| crystal | space group | system | functional | remark | result | measured |
|---|---|---|---|---|---|---|
| Au7Cu2 | P-62m | - | r²SCAN+D3(BJ) | - | theoretical energy band gap 0.00 eV | - |
| (110) Ta2AuAl surface | P4/mmm, tetragonal | 8.1-Å-thick slab | WC | - | theoretical energy band gap 0.00 eV | - |
| MgAg3 | P63/mmc | (0001) surface, 9.5 Å film | AM05 | doubtful | work function Φ 4.14 eV | - |
| MgV4GaC2 | P-6m2, hexagonal | neutral Ga_Mg, 32 atoms per supercell | DFT-PBEsol | - | density of states N(E) averaged over approximately E_F ± 0.4 eV 0.579 states/eV per atom | - |
| ZnGeO3 | Pnma | As substituting for Zn, 1 in 8 | DFT (LDA) | doubtful: it includes the strain energy of another functional's geometry | substitution energy E_sub 3.53 eV | - |
| LuVO4 | Cmcm | Ti substituting for V, 1 in 6 | DFT (r2SCAN) | - | unit-cell parameter a 5.778 Å; lattice parameter b 8.601 Å; cell length c 6.931 Å; average distance from the dopant site to its 4 nearest neighbors 1.812 Å; volume change per atom 0.423 % | - |
| HfMoSi | P-62m | (10-10) surface, 6.1 Å film | r²SCAN+SOC | - | theoretical energy band gap 0.00 eV | - |
| ZrSn2S6 | P-31m, trigonal | isolated sheet, 1L | r²SCAN+D3(BJ) | - | theoretical energy band gap 1.31 eV | - |
| V4CrIr5 | P4/mmm | (110) surface, 7.6 Å film | r²SCAN+rVV10 | doubtful: it includes the strain energy of another functional's geometry | surface formation energy 3.67 J/m2 | - |
| double perovskite Ba2YMoO6 | - | Sc_Y, 1 out of 4 | DFT (r2SCAN) | - | density of states N(E) averaged over approximately E_F ± 0.4 eV 0.383 states/eV per atom | - |
| CaMnFeGe2 | I-4m2, tetragonal | - | HSE12s | - | net magnetization 1.35 Bohr magnetons per atom | - |
| InSb3STe5 | Cm, monoclinic | isolated sheet, 1L | rVV10 | - | directionally averaged hole effective mass (harmonic mean) 0.435 m_0 | - |
| keithconnite (Pd20Te7) | - | I_Te (12-fold site), 1 out of 14 | DFT (r2SCAN) | - | unit-cell parameter a 11.97 Å; cell length c 11.24 Å; average distance from the dopant site to its 12 nearest neighbors 2.963 Å; volume change per atom 0.078 % | - |
| Pb3Cd5S6Te2 | Cm, monoclinic | neutral V_Pb (next to 1 S and 3 Te), 32-atom cell, μ_i = μ_i(pure element) | optPBE-vdW | doubtful: it includes the strain energy of another functional's geometry | formation enthalpy 1.24 eV | - |
| As2O3 | C2, monoclinic | - | DD-RSH-CAM | - | theoretical energy band gap 5.66 eV | As2O3 (monoclinic, P21/c): band gap = 4.0 eV |
| WS2O | P4/mmm, tetragonal | - | DFT (r2SCAN) | - | density of states N(E) averaged over approximately E_F ± 0.4 eV 0.284 states/eV per atom; G_Hill 67.10 GPa; Hill Young's modulus E_H 173.3 GPa; isotropic Poisson ratio (VRH) 0.291; aggregate compressional wave velocity V_P 6.576 km s⁻¹; polycrystalline transverse sound velocity 3.569 km s⁻¹ | - |